Crystal; Symmetry; Case; Method; Remark; Result
Li4Si2Se3S3; P1; -; TASK; -; computed electronic band gap 3.61 eV
C5 Ti1 Zr4(001); I4/mmm; d_slab = 11.5 Å; PET-OMat-S (machine-learned potential); -; surface energy γ 1.53 J/m²
C2 S5 Se1 Tl4; C2; -; DFT (PBEsol); -; heat of formation -0.03 eV/atom
Bi1 N1 O4; Aem2; -; HSE06+D3; -; computed smallest direct gap 4.418 eV
CuPN2; I-42d; Mo substituting for P, 6.25% Mo; DFT (PBEsol); -; net magnetic moment of the simulation cell (spin only) 1 μ_B
Al2 Ge1 La2 O10 Si1; C2; -; PBEsol+D3; -; mean atomic volume 11.6 Å3/atom
Ca5Al4; C2/m; neutral Al vacancy (next to 2 Al), 36-atom cell, Al-rich; hybrid DFT (HSE06); doubtful: it includes the strain energy of another functional's geometry; E_f 0.85 eV
Mg1 Rh2 Si1; P4/mmm; mercury replacing magnesium (Hg_{Mg}), 1 out of 8; DFT (r2SCAN); doubtful; "lattice constant a 2.902 Å; c 6.584 Å; doped-site bond distance d_avg, averaged over the 14 nearest neighbours 2.931 Å; relative change in mean atomic volume 1.701 %"
Ge2 Pt7 Zr1(100); I4/mmm; d_slab = 6.0 Å; hybrid DFT (HSE06); doubtful: it includes the strain energy of another functional's geometry; surface energy γ 1.86 J/m²
Ge3 Hf4 Mo1; C2/c; zinc replacing germanium (Zn_{Ge}) (next to 2 Ge and 8 Hf), 1 out of 12; r2SCAN+SOC; -; DOS within ~0.4 eV of EF 0.550 states/eV per atom
Al8 Cr4 Lu1; I4/mmm; neutral chromium vacancy (V_{Cr}), supercell size: 26 atoms; PBEsol+DMFT; -; "largest long-lived d-shell local moment in the paramagnetic state 1.631 μ_B; maximum short-time (τ = 0) d-shell moment 2.554 μ_B"
Ge7 Rh5; I4mm; lead replacing germanium (Pb_{Ge}) (site 1 of 3), 1 out of 21; DFT (r2SCAN); -; "lattice constant a 7.996 Å; c 6.174 Å; doped-site bond distance d_avg, averaged over the 5 nearest neighbours 2.695 Å; relative change in mean atomic volume 1.521 %"
Rh3Zn2Al; Cmmm; -; DFT (r2SCAN); -; "lattice constant a 4.213 Å; length of lattice vector b 12.63 Å; c 5.968 Å; theoretical density 9.756 g/cc; average nearest-neighbor distance ⟨dNN⟩ 2.569 Å; minimum interatomic distance 2.562 Å"
Sb1 Si1 Te2 Y4; P2/m; -; DFT (r2SCAN); -; DOS within ~0.4 eV of EF 0.286 states/eV per atom
Ge2 La1 Mg1 Pt1; I-4m2; -; vdW-DF3-opt2; -; DOS within ~0.4 eV of EF 0.267 states/eV per atom
O2 Sc1 Sn1; R-3m; neutral tin vacancy (V_{Sn}), 28 atoms per supercell, pure elements as reference; PET-OMAD-S (machine-learned potential); -; E_f 1.08 eV
Y7RuO12; P1; middle pair; r2SCANh; -; "computed width of the largest electronic gap close to EF 1.892 eV; computed occupied-unoccupied gap 1.892 eV; net magnetic moment of the simulation cell (spin only) 2 μ_B; maximum local spin moment 0.757 μ_B"
Al1 Cl6 Rh1; -; nickel replacing rhodium (Ni_{Rh}) in a sheet, 1 out of 4; HSEsol; -; conduction band minimum below the vacuum level 7.71 eV
Ni5 Si1 Ti1; P4/mmm; neutral nickel vacancy (V_{Ni}) (11-fold site), supercell size: 28 atoms; hybrid DFT (HSE06); -; DOS within ~0.4 eV of EF 0.262 states/eV per atom
Ca2 O4 Zr1(100); Pbam; d_slab = 11.4 Å; hybrid DFT (HSE06); -; computed smallest direct gap 3.845 eV
Al3 C9 Ta11 Ti1; Cm; near configuration; DFT (r2SCAN); -; minimum Ti–Ti separation 3.023 Å
Cd2Hg4ZnTe7; Cm; Sb substituting for Te (site 4 of 7), 1 in 21; DFT (PBEsol); -; ΔE_sub 1.42 eV
Pb1 Sn2 Te3(100); Immm; d_slab = 11.2 Å; DFT (LDA); doubtful: it includes the strain energy of another functional's geometry; surface energy γ 0.44 J/m²
Y3CuGeSe7; P63; Pb substituting for Cu, 1 in 4; DFT (PBEsol); -; "computed width of the largest electronic gap close to EF 0.766 eV; computed occupied-unoccupied gap 0.000 eV"